We ran r2SCAN on monoclinic ordered Sn0.5Ge0.5Te(010) surface (No. 8) (10.7 Å film) and found that its average nearest-neighbor distance is 2.796 angstrom, its z_max − z_min of the slab's atomic positions is 8.584 angstrom and its closest atom–atom distance is 2.602 angstrom. When tetragonal ordered Ga0.5Al0.5N(110) surface (No. 123) (12.4 Å film) is calculated with PBEsol, the average nearest-neighbor distance is 2.049 angstrom, the z_max − z_min of the slab's atomic positions is 10.49 angstrom and the closest atom–atom distance is 1.988 angstrom.